DFT results

At the GGA-PBE level, a neutral native Cu interstitial (Cu$_{\mathrm{i}}$) in monoclinic CuP$_{2}$ (copper diphosphide) (P2$_{1}$/c, no. 14) (P-rich environment, 24 atoms per supercell) shows a formation energy of 2.0 eV. According to DFT-LDA, the trigonal ordered In$_{0.5}$Ga$_{0.5}$Sb(11$\bar{2}$0) surface (P3m1, no. 156) (thickness t = 4.5 Å) has an ionization potential of 5.1 eV. According to PBE+D3(BJ), a nanosheet of rhombohedral Sb$_{2}$S$_{3}$ (diantimony trisulfide) (R$\bar{3}$m, no. 166) (2L) has an electron affinity of 5.1 eV. According to r²SCAN, the (010) surface of orthorhombic Al$_{2}$CO (aluminium monoxycarbide) (Ima2, no. 46) (thickness t = 7.8 Å) has an electron affinity of 3.4 eV. At the GGA-PBEsol level, orthorhombic RuNbO$_{4}$ (Cmmm, no. 65) shows a DOS near E$_{F}$ (about ±0.4 eV) of 0.652 states/eV per atom and a spin polarization ratio near the Fermi energy of -6.85 %. According to revPBE, the (100) surface of tetragonal YTaO$_{4}$ (yttrium orthotantalate) (I$\bar{4}$m2, no. 119) (thickness t = 8.0 Å) has an electron affinity of 2.7 eV. At the PBEsol+D3 level, a nanosheet of rhombohedral ordered In$_{0.5}$Ga$_{0.5}$S (R3m, no. 160) (1 monolayer) (remark: doubtful) shows an ionization potential of 6.3 eV. At the GGA-PBE level, the monoclinic IrPtSi$_{2}$(010) surface (P2$_{1}$/m, no. 11) (thickness t = 5.3 Å) shows a work function φ of 4.9 eV.